Computed values

PBE0-D3(BJ) gives gaseous Pb(OMe)2 a shortest Pb-O bond length (center to ligand) of 2.066 Å, a longest Pb-O bond length, centre to ligand of 2.090 Å, an IAO charge on the central Pb of 0.98 e and a QTAIM atomic charge q(Pb) at the central atom of 1.24 e.